First-principles data

CrTiCN in #8, -1.5% biaxial strain in the (001) plane by DFT-PBEsol => average DOS within approximately ±0.4 eV of the Fermi level 0.432 states/eV per atom, maximum local spin moment 1.630 μB, energy relative to the unstrained structure 8.144 meV atom⁻¹, direction-averaged in-plane stress σip (positive for tension) -9.588 GPa
In6Sn in #12, -0.75% biaxial strain in the (001) plane by MACE-MPA-0 (machine-learned potential) (remark: doubtful: it relaxed to a cell whose proportions differ from the given one's by over 8%) => energy relative to the unstrained structure 0.229 meV atom⁻¹, direction-averaged in-plane stress σip (positive for tension) -0.175 GPa
PtCuAl in #156 by WC => calculated VBM–CBM gap 0.0 eV
ordered In0.5Ga0.5P0.5As0.5 in #1, P1 order with 58% unlike pairs by DFT-PBE => relative energy vs. I212121 ordering -2.267 meV atom⁻¹
LiPb2O6I in Fm-3m by AM05 => calculated VBM–CBM gap 2.0 eV
SrNbO3 in #221, on the lattice of SrTiO3 by DFT-PBE (remark: doubtful) => average DOS within approximately ±0.2 eV of the Fermi level 0.211 states/eV per atom
ordered Hf0.25Ti0.75O2 in #65 by DFT-PBEsol => calculated density 5.744 g/cm³, average nearest-neighbor distance 1.959 Å, lattice parameter a 6.551 Å, cell parameter along the b axis 6.592 Å, length of lattice vector c 6.026 Å, mean distance between the hafnium site and the 6 closest atoms 2.056 Å
NaSb2NbO6 in #99 by DFT-PBE => calculated density 5.050 g/cm³, average nearest-neighbor distance 2.065 Å, lattice parameter a 3.868 Å, mean first-shell distance at the Sb site 2.260 Å
In2AlP2As in #8, +2% uniaxial strain along [010] by PBE0 => calculated VBM–CBM gap 2.4 eV
Ba2ScTaO6 in #38 by DFT-PBE => volume per atom 15 Å³/atom
TiSiC2 in #156, +0.75% biaxial strain in the (0001) plane by DFT-HSE06 => calculated VBM–CBM gap 1.8 eV
Sr2RuSnO6 in #123 by MACE-MPA-0 (machine-learned potential) => lowest ω_opt(Γ) (< 0 if imaginary) 45.32 cm^-1
ordered In0.5Ga0.5AlSe3 in #6, +1.5% shear strain between [001] and [010] by PBE0@PBE => calculated minimum direct band gap 2.446 eV
ordered SnS0.25Se0.5Te0.25 in #12 by PET-OMAD-S (machine-learned potential) (remark: without LO-TO splitting) => highest phonon wavenumber at q = 0 (without LO–TO splitting) 167 cm^-1
K2LiTe3 in #63 by DFT-PBEsol => volume per atom 34 Å³/atom
Mg4TeSSe2 in Pm by MACE-MPA-0 (machine-learned potential) => VRH shear modulus G 16.09 GPa, polycrystalline Young's modulus (Hill) 43.02 GPa, Poisson's ratio (Hill) 0.337, longitudinal wave velocity of the polycrystalline aggregate 4.604 km s⁻¹, polycrystalline transverse sound velocity 2.283 km s⁻¹, ΘD (elastic) 251.5 K